DFT results

Task: estimate the rMS-RPBEl result for Fr4SeS5 [Cm].
Answer: energy relative to the composition-weighted average of Fr2Se3 and Fr2S3 in their Cmc21 forms 2.562 meV per atom